With DFT-PBE, we obtain for Li7NaO4 (space group P-43m) an E_f of -1.72 eV/atom.

Calculations on YCl (space group R-3m) with PBE+D3(BJ) yield an E_f of -1.56 eV/atom.

With PET-OMat-S (machine-learned potential), we obtain for CdNiPt2 (space group C2/m) an E_f of -0.12 eV/atom.

With DFT-PBE, we obtain for Bi4LaMg4Na (space group P2/m) an E_f of -0.46 eV/atom.

With AM05, we obtain for Ti3CrMo2N6 (space group P-6) (remark: doubtful: it includes the strain energy of another functional's geometry) an E_f of -1.17 eV/atom.

Calculations on an atomically thin sheet of ReMoSe4 (space group Cm) (1 monolayer) with DFT (LDA) (remark: doubtful: it includes the strain energy of another functional's geometry) yield an E_f of -0.40 eV/atom.

Calculations on ilmenite-type LiNbO3 (space group R-3) with DFT-PBE yield an E_f of -2.56 eV/atom. In experiments on LiNbO3 (hexagonal, R3c), the formation enthalpy is -1365.2 kJ/mol, or -2.8299 eV/atom (298 K).

Calculations on Fe2TeS3 (space group Pm) with DFT-PBE (remark: doubtful: it includes the strain energy of another functional's geometry) yield an E_f of -0.34 eV/atom.

Calculations on rhombohedral perovskite AlBiO3 with DFT-r2SCAN (remark: doubtful: it includes the strain energy of another functional's geometry) yield an E_f of -2.26 eV/atom.

Calculations on SnSSe (space group P21/m) with PBE+D3(BJ) yield an E_f of -0.46 eV/atom.

With RPBE, we obtain for L10 AgAu (space group P4/mmm) an E_f of -0.06 eV/atom. When Ag0.5Au0.5 (alloy, Fm-3m) is measured, the formation enthalpy is -0.95 kcal/mol (solid solution).

With rev-vdW-DF2, we obtain for an atomically thin sheet of PtSn3Se8 (space group C2/m) (1 monolayer) an E_f of -0.29 eV/atom.

Calculations on NbTiSi2 (space group Immm) with DFT-PBEsol (remark: doubtful: it includes the strain energy of another functional's geometry) yield an E_f of -0.53 eV/atom.

Calculations on Ga2PAs (space group Pmn21) with revPBE+D3(BJ) yield an E_f of -0.30 eV/atom.

With DFT-PBEsol, we obtain for SrCa3Pb2Ti2O12 (space group P-4) an E_f of -2.45 eV/atom.

With PET-OMAD-S (machine-learned potential), we obtain for Zr3HfSe2S6 (space group C2) an E_f of -1.41 eV/atom.